DFT results

We ran DFT-r2SCAN on the point defect Sb_In in InN (charge +2) and found that its displacement of Sb from the lattice site is 0.00 Å.
When HfCp(NMe2)3 adsorbed on amorphous SiO2 with 2.1 OSiMe3 and 2.1 OH per nm² (coverage 0.69 per nm², intact) is calculated with RPBE-D3//r2SCAN+rVV10 (remark: not checked against measurements; one small patch, and a learned potential made the glass; the surface is metastable, as it has a lower form), the adsorption energy (negative if bound) is -0.82 eV.
We ran LAK + Boltzmann transport on bcc W(110) with one adsorbed N atom per cell (114 Å² surface cell) (remark: the same calculation in r2SCAN missed its lab check) and found that its diffuseness 1 - p of electron scattering (share of drift momentum lost, 0 if specular) is 0.326, its added resistivity times thickness per surface of a thick film (averaged over current directions) is 5.31 μΩ cm nm, its added resistivity times thickness per surface of a thick film (current along [001]) is 6.86 μΩ cm nm, its added resistivity times thickness per surface of a thick film (current along [1-10]) is 3.76 μΩ cm nm, its diffuse-scattering cross-section per defect is 33.8 Å² and its rise in resistivity times thickness over the clean surface's, scaled to one defect per nm² is 5.52 μΩ cm nm.
We ran HSE06 (relaxed in HSE06) on vacant O site in amorphous Ga–Zn oxide (Ga:Zn = 5:1) (174-atom sample no. 3, Fermi level at the conduction band minimum, against ½O2) (remark: a learned potential made the glass; not checked against measurements) and found that its formation energy at the most stable site (charge 0) is 2.58 eV.
We ran DFT-r2SCAN on the Ga_Hf–Si_Hf center in ZrHfO4 (Pc, #7) (polar orthorhombic phase, Hf and Zr in alternate (001) planes, charge -1) and found that its Bader charge of O (one atom 4.3 Å from the defect's centre) is -1.29 e, its Bader charge of O (one atom 4.7 Å from the defect's centre) is -1.26 e and its Bader charge of Hf (one atom 5.9 Å from the defect's centre) is 2.66 e.
We ran B3LYP-D4/C-PCM on the TiO2 cluster model Ti(OH)3-OTi(OH)3 in the intermediate state of its Ti–O bond-breaking reaction with F⁻ in water (3 further explicit waters, etchant at 1 mol/L, a path on which the metal first binds the new group; at this point: with the bond whole and a new group other than water on the metal) and found that its Ti-O distance (bond to the leaving group) is 1.775 Å, its Ti-F distance (new bond) is 1.852 Å and its angle between the new bond and the bond to the leaving group is 99 degrees.
We ran RPBE//rev-vdW-DF2 on Ir(EtCp)(cod) adsorbed on Ir(111) precovered with 5.0 O per nm² (1.61 nm² cell, cod: 1,5-cyclooctadiene) (remark: the same calculation in rev-vdW-DF2 missed its lab check on clean surfaces) and found that its adsorption energy (negative if bound) is 0.09 eV and its change in adsorption energy from the clean surface (positive if weaker) is -0.16 eV.
We ran DD-RSH-CAM + a hydrogenic model with r2SCAN's band mass on the point defect Sb_Si in 4H-SiC (P63mc, #186) (on the 2b site with 4 C neighbours at a mean 1.89 Å) (remark: this method missed its lab check) and found that its transition level above valence band (+1/0) is 3.29 eV and its transition level below conduction band (+1/0) is 0.05 eV.
When an O vacancy near the interface of monoclinic HfO2(001) on amorphous SiO2 (3.5 Å into the monoclinic HfO2 from interface 2, at a site bonded to 3 Hf) is calculated with DFT-HSE06 (remark: one site in one model; the defect moves or rebonds away from this site), the net spin moment (charge state +2) is 0.00 μB and the shortest distance across the vacancy, Hf-Hf (charge state +2) is 3.21 Å.
When one impact of a neutral 6.8 eV Xe atom on bare Pt(111) (incident at 30° from the normal, on a line that passes 1.38 Å from Pt at the top and 1.12 Å from Pt at the top, slab at 0 K, depths below the host's highest atom, negative above it) is calculated with r2SCAN molecular dynamics (remark: one trajectory, not a mean), the distance from the projectile to its nearest atom (at 123.2 fs) is 2.56 Å, the distance from the projectile to its nearest atom (at 153.2 fs) is 2.55 Å, the distance from the projectile to its nearest atom (at 212.2 fs) is 3.21 Å, the distance from the projectile to its nearest atom (at 241.1 fs) is 3.64 Å, the distance from the projectile to its nearest atom (at 270.2 fs) is 4.11 Å and the distance from the projectile to its nearest atom (at 328.8 fs) is 4.73 Å.
We ran r2SCAN-D4//ωB97X-D3(BJ) on the gas-phase reaction MoO2Br2 + cyclo[NHSiH2NHSiH2] → MoO2(NHSiH2NHSiH2Br)Br (second reactant: a molecular model of a silazane ring of two Si; surface modeled: silicon nitride) (remark: not checked against measurements; the new group bends back onto the metal, which a surface may not allow; a structure keeps a stray imaginary mode) and found that its reaction enthalpy at 298 K is -96.8 kJ/mol.
We ran transition-state theory on r2SCAN+rVV10 on the reaction Ru(tmm)(CO)3 → Ru(tmm)(CO)2* + CO* (Ru(tmm)(CO)3 = tricarbonyl(trimethylenemethane)ruthenium) at a full inhibitor layer of butanal (bound by butanal → C4H7O* + ½ H2; 5.9 per nm²), less one molecule per cell, on clean molybdenum (110) surface (1.54 nm² cell, gas at 10 Pa) (remark: not checked against measurements; from a constrained structure, not a true saddle; the inhibitors move aside, over an unknown barrier; the top may be a constrained point on the way into the layer; with estimated vibrations) and found that its Arrhenius activation energy of the reaction from the adsorbed state (250 °C) is 1.85 eV, its log10 of the prefactor of the reaction from the adsorbed state in s⁻¹ (250 °C) is 11.0, its log10 of the rate constant of the reaction from the adsorbed state in s⁻¹ (250 °C) is -6.8 and its log10 of the reaction probability per collision (250 °C) is -21.8.
We ran LAK on r2SCAN geometries on an In atom (bonded to 6 O; 2.95 Å from the defect) at interstitial H (charge -1; as H on metal; nearest metals In at 1.9 Å, In at 2.1 Å, In at 2.9 Å, In at 3.0 Å and Zn at 3.4 Å) in In-Ga-Zn oxide (amorphous, 4:1:1 metal atomic ratio) (remark: such values missed their lab check, which had only other elements; a learned potential made the glass; usually not the lowest form at this charge) and found that its quadrupole coupling C_Q of ¹¹⁵In is -143 MHz.
We ran ωB97M-V/C-PCM//B3LYP-D4 on the aqueous cleavage of the Si-O bond of Si(OH)2-O in the ring Si(OH)2O(Si(OH)2O)3 (a cluster model of SiO2) by water (helped by H3PO4) (3 further explicit waters, etchant at 1 mol/L, an alternative to the lowest path found, associative path) (remark: this method missed its lab check) and found that its Gibbs energy barrier at 25 °C (largest rise from the reactants or any minimum reached first) is 93.4 kJ/mol.
When the point defect V_N in AlN (net spin 1 μB at charge 0 and 0 μB at charge -1) is calculated with r2SCAN + one-dimensional multiphonon theory with HSE06 coupling (remark: the spin is unsure; a lower electronic state was found; such values missed their lab check badly, and real capture can be far faster), the direct multiphonon capture cross-section at 300 K (electron capture at charge 0) is 2.9e-16 cm².
When the band of the O-H stretch of hydrogen-bonded OH bonded to two Hf (the higher in wavenumber of 2 such; one mode per cell) at the reacting site after the step O-H* + HfI4 → O-HfI3* + HI on hydroxylated (-111) face of monoclinic-phase HfO2 with singly coordinated OH at 2.3 nm⁻² and bridging OH at 2.3 nm⁻² (1.3 nm² cell) is calculated with r2SCAN+rVV10 (remark: not checked against measurements; the product may have lower forms), the infrared intensity (per cell, field normal to the surface) is 12 km/mol.
When the CH2CHCH2O* + O* → CH2CHCHO* + OH* step on the (111) surface of Cu is calculated with optB88-vdW//rev-vdW-DF2 (remark: not checked against measurements), the reaction energy (each species adsorbed separately) is -0.31 eV.
When the gas-phase dissociative ionization e⁻ + HMe-amd → CH3NCCH3 + NHMe⁺ (rearranged) + 2 e⁻ (parent molecule: N,N'-dimethylacetamidine) is calculated with ωB97M-V//ωB97X-D3(BJ), the thermochemical threshold energy at 0 K is 9.85 eV.
When a Zn atom (bonded to 4 O at 1.93 to 2.10 Å) in a-InGaZnO4 cooled at a rate of 270 × 10¹² K/s (defect-free, quenched sample 4) is calculated with DFT-r2SCAN (remark: such values missed their lab check; a learned potential made the glass), the quadrupole coupling C_Q of ⁶⁷Zn is 25.9 MHz and the field-gradient asymmetry η is 0.33.
We ran DFT-r2SCAN on wurtzite AlN with substitutional Zn on 6.25% of cations, charge-compensated by N vacancies on 2.08% of the N sublattice (stress-free, one quasi-random Al45Zn3N47 cell) (remark: the same calculation in r2SCAN+rVV10 missed its lab check) and found that its electromechanical coupling kt² is 7.1 %.
When gaseous InH3(PH3) (name: trihydrido(phosphine)indium) is calculated with binary-encounter-Bethe (BEB) theory on Hartree-Fock orbitals with an ωB97M-V threshold (remark: not checked against measurements), the total electron-impact ionization cross section at 10 eV is 0.0510 Å², the total electron-impact ionization cross section at 12 eV is 0.883 Å², the total electron-impact ionization cross section at 15 eV is 2.28 Å², the total electron-impact ionization cross section at 20 eV is 4.72 Å², the total electron-impact ionization cross section at 30 eV is 7.74 Å² and the total electron-impact ionization cross section at 50 eV is 9.95 Å².
When EtSH adsorbed on bare bixbyite Y2O3(111) (coverage 0.52 per nm², intact) is calculated with RPBE-D3//r2SCAN+rVV10 (remark: not checked against measurements; at best metastable, as a reacted form is lower in r2SCAN+rVV10), the adsorption energy (negative if bound) is -0.88 eV.
When the reaction O-H* + Hf(NEtMe)4 → O-Hf(NEtMe)3* + HNEtMe (first ligand exchange) on hydroxylated (111) surface of bixbyite-type In2O3, bearing 3.4 bridging OH groups per square nanometre (1.78 nm² cell) is calculated with r2SCAN+rVV10, the zero-point correction to the activation barrier (from the adsorbed state) is -0.09 eV, the zero-point correction to the transition-state energy (relative to the separated reactants) is -0.06 eV, the zero-point correction to the adsorption energy before reaction is 0.03 eV and the zero-point correction to the reaction energy (from the separated reactants to the separated products) is 0.05 eV.
When the reaction HfOI2(g) + e⁻ → HfI2(g) + O⁻(g) is calculated with B2GP-PLYP-D3(BJ)//ωB97X-D3(BJ) (remark: not checked against measurements), the thermochemical threshold energy at 0 K is 6.19 eV.
When thermal ALD of TiAl on Al-terminated γ-TiAl(110) from Ti(CH3)Cl3, then AlH3(N(CH3)3) (doses: 10 Pa for 2 s then 100 Pa for 10 s, with 5 s purges) is calculated with a mean-field microkinetic model on RPBE//rev-vdW-DF2 (worse than guessing on published processes) (remark: this model missed its lab check; growth from the precursor alone may be false; the model has no sink for the precursor's carbon, so any that stays limits growth; some by-products' volatility is assumed; saturation is unsure, as dense layers rebuild the surface; no growth of TiAl, with solid TiH2 favoured; that may be false, as this functional puts deposition too far uphill; the precursor alone deposits more if its residues can form a compound; not yet steady), the net Al growth per cycle (100 °C) is -0.016 atoms/nm² and the net Ti growth per cycle (100 °C) is 0.064 atoms/nm².
When the reaction Ta(CH3)* → Ta(CH2)* + H* on Al-terminated Al3Ta(110) is calculated with harmonic transition-state theory on optB88-vdW//rev-vdW-DF2 (remark: the same calculation in rev-vdW-DF2 missed its lab check on barriers; the barrier may be too low, as DFT didn't follow the whole path), the log10 of the forward rate constant in s⁻¹ (200 °C) is 5.7, the log10 of the forward rate constant in s⁻¹ (300 °C) is 6.8, the log10 of the forward rate constant in s⁻¹ (400 °C) is 7.6 and the log10 of the backward rate constant in s⁻¹ (300 °C, per site at unit coverages) is 9.4.
When the short-circuited IrO2(100)/Pca2_1-Hf0.5Zr0.5O2(001)/IrO2(100) heterostructure with each electrode terminated by its O plane (8 cation planes thick, ordered alloy, rutile IrO2 strained to fit the film, abrupt single-domain model, polarization counted from cubic fluorite, polarized from bottom to top, with one O vacancy in the outermost layer at the top interface, one per 79 Å², neutral cell) is calculated with LDA on r2SCAN+rVV10 geometries (remark: not checked against measurements; the film became distorted at an interface), the vacancy formation energy (relative to O2 at 0 K, uncorrected) is 3.54 eV.
When an isolated neutral Zn–Zr atom pair (lowest electronic state found, head-on collision, by centre-of-mass energy) is calculated with scalar-relativistic PBE0 (remark: not checked against measurements), the distance of closest approach (at 1000 eV) is 0.607 Å and the distance of closest approach (at 3000 eV) is 0.4271 Å.
We ran DD-PBE0 on HSE06 geometries on the point defect Ta_i in Si (charge +2, spin 3/2, about Td symmetry, nucleus: Si with 4 Si at 2.34 to 2.44 Å and 1 Ta at 2.49 Å, 2.49 Å from the atom with the most spin, mean of 4 alike) (remark: sensitive to the k-mesh) and found that its net spin on the atom (in its Voronoi cell) is 0.079 electrons.
We ran r2SCAN+rVV10//rev-vdW-DF2 on the surface reaction acac(ads) + O(ads) → CH3C(O)CHC(CH2)O(ads) + OH(ads) on Ru(0001) (acac: acetylacetonate) (remark: the same calculation in rev-vdW-DF2 missed its lab check) and found that its activation barrier from the separately adsorbed reactants is 1.30 eV.
We ran r2SCAN ΔSCF on the point defect C_Al in alpha-Al2O3 (R-3c, #167) (charge +1, atom: Al with 6 O at 1.79 to 2.26 Å, 3.1 Å from the defect) (remark: such values missed their lab check, which had only other elements) and found that its core-level Al 2p binding-energy shift (relative to the perfect crystal) is 0.66 eV, its initial-state part of the Al 2p shift (relative to the perfect crystal) is 0.65 eV and its final-state (screening) part of the Al 2p shift (relative to the perfect crystal) is 0.01 eV.
We ran CCSD(T)//ωB97X-D3(BJ) on Cl⁺ fragment ion production via e⁻ + ScCl2(SH) → ScCl(SH) + Cl⁺ + 2e⁻ in the gas phase (remark: not checked against measurements) and found that its thermochemical threshold energy at 0 K is 18.22 eV.